DFT results

We ran DFT (PBEsol) on the band of the umbrella of SiH3 bonded to Si (one mode per cell) at the reacting site after the step Si2H6(g) → Si2H5* + H* (at an adatom and the nearest rest atom (bare Si and bare Si)) on clean Si(111)-2×2 with adatoms (computational cell 1.5 nm² in area) (remark: the product may have lower forms) and found that its band position (harmonic approximation) is 807 cm⁻¹.

We ran HSE06 at r2SCAN's lattice on interstitial N in β-Si3N4 (P63/m) (charge +2, Cs symmetry, local vibrational mode: the only one, mainly a stretch of N-N) and found that its harmonic wavenumber ν̃ is 2083 cm⁻¹.

We ran rev-vdW-DF2 on the band of the O-H stretch of hydrogen-bonded OH bonded to Si (the lower in wavenumber of 2 such; one mode per cell) at the reacting site after the step O-H* + HfCp(NMe2)3 → O-Hf(C5H5)(NMe2)2* + HNMe2 on α-cristobalite SiO₂(101) surface with 4.9 single silanol groups per nm² (computational cell 1.6 nm² in area) (remark: such values missed their lab check in r2SCAN+rVV10; the product may have lower forms) and found that its band position (harmonic approximation) is 2405 cm⁻¹.

When gaseous SeOF⁺ (singlet, cation of: fluorooxoselenium) is calculated with ωB97X-D3(BJ), the harmonic vibrational frequency of mode 1 of 3 (ascending order) is 347 cm⁻¹, the harmonic vibrational frequency of mode 2 of 3 (ascending order) is 807 cm⁻¹ and the harmonic vibrational frequency of mode 3 of 3 (ascending order) is 1174 cm⁻¹.

We ran RPBE at r2SCAN's lattice on C on Al's site next to Zn on Al's site in alpha-Al2O3 (R-3c) (charge 0, C1 symmetry, local vibrational mode: the 2nd highest of 3) (remark: its lab check passed, but had no case like this) and found that its harmonic wavenumber ν̃ is 1333 cm⁻¹.

When Mg on Si's site in 4H-SiC (P63mc) (4H polytype, charge -2, C3v symmetry, local vibrational mode: the 3rd highest of 4, mostly of atoms other than the defect's Mg, degenerate, in a phonon gap) is calculated with PBEsol at r2SCAN's lattice (remark: its lab check passed, but had no case like this), the harmonic wavenumber ν̃ is 687 cm⁻¹.

When the band of the skeletal bend at N bonded to two C and two Hf (mixed with the antisymmetric Hf-N stretch of N bonded to two C and two Hf; skeletal bend at Hf bonded to N and six O; the lower in wavenumber of 2 such; one mode per cell) at the reacting site after the step SiMe3(NMe2) → SiMe3* + NMe2* on pristine m-HfO₂(1̄11) surface (computational cell 1.3 nm² in area) is calculated with r2SCAN+rVV10 (remark: such values missed their lab check in r2SCAN+rVV10; the product may have lower forms; less sure, as it couples to atoms that were held), the band position (harmonic approximation) is 382 cm⁻¹ and the harmonic vibrational frequency upon H-to-D isotopic substitution is 347 cm⁻¹.

We ran DFT (PBEsol) on the band of the antisymmetric Ga-N stretch of NH bonded to three Ga (mixed with the skeletal bend at NH bonded to three Ga; one mode per cell) at the reacting site before the step H* + H* → H2(g) (at two bonded surface atoms (Ga-H and N-H)) on otherwise clean GaN(10-10) (computational cell 1.3 nm² in area) (remark: less sure, as it couples to atoms that were held) and found that its band position (harmonic approximation) is 520 cm⁻¹.

We ran HSE06 at r2SCAN's lattice on the Sr_Hf–Hᵢ center in ordered Hf₀.₅Zr₀.₅O₂ (Pc) (polar orthorhombic phase, Hf and Zr in alternate (001) planes, charge -3, C1 symmetry, local vibrational mode: the 2nd highest of 3) and found that its harmonic wavenumber ν̃ is 1252 cm⁻¹.

When gaseous MoOCl2 (name: dichlorooxomolybdenum) is calculated with ωB97X-D3(BJ), the harmonic vibrational frequency of mode 1 of 6 (ascending order) is 104 cm⁻¹, the harmonic vibrational frequency of mode 2 of 6 (ascending order) is 115 cm⁻¹, the harmonic vibrational frequency of mode 3 of 6 (ascending order) is 197 cm⁻¹, the harmonic vibrational frequency of mode 4 of 6 (ascending order) is 398 cm⁻¹, the harmonic vibrational frequency of mode 5 of 6 (ascending order) is 449 cm⁻¹ and the harmonic vibrational frequency of mode 6 of 6 (ascending order) is 1112 cm⁻¹.

We ran r2SCAN meta-GGA on the Si_Ge–Hᵢ center in Ge-I (at the measured lattice, charge -1, C3v symmetry, local vibrational mode: the highest of 3, mainly a stretch of Si-H) (remark: the cell may be too small; rough, as the stretch pulls hard on its neighbours) and found that its harmonic wavenumber ν̃ is 1642 cm⁻¹, its harmonic vibrational frequency (64-site supercell, single k-point) is 1699 cm⁻¹, its harmonic vibrational frequency of the deuterated defect (H → D) is 1175 cm⁻¹ and its harmonic frequency with the defect's ²⁸Si replaced by ³⁰Si is 1640 cm⁻¹.

We ran ωB97X-D3(BJ) on gaseous HfCl2Br (name: bromodichlorohafnium) and found that its harmonic vibrational frequency of mode 1 of 6 (ascending order) is 47 cm⁻¹, its harmonic vibrational frequency of mode 2 of 6 (ascending order) is 69 cm⁻¹, its harmonic vibrational frequency of mode 3 of 6 (ascending order) is 84 cm⁻¹, its harmonic vibrational frequency of mode 4 of 6 (ascending order) is 266 cm⁻¹, its harmonic vibrational frequency of mode 5 of 6 (ascending order) is 384 cm⁻¹ and its harmonic vibrational frequency of mode 6 of 6 (ascending order) is 395 cm⁻¹.